Calculated properties

platinum dialuminide [Fm-3m], P trapped at a vacancy of Pt, nearest neighbors of P: 8 Al; r²SCAN (remark: not checked against measurements; the lowest interstitial has a host atom off its site, which may take a high barrier to reach; in the undisturbed crystal it would dissolve less, bind to vacancies much more strongly and perhaps move faster); binding energy of interstitial P to the vacancy (positive if they attract, without zero-point energy): 2.71 eV; binding energy of interstitial P to the vacancy (positive if they attract, with zero-point energy): 2.71 eV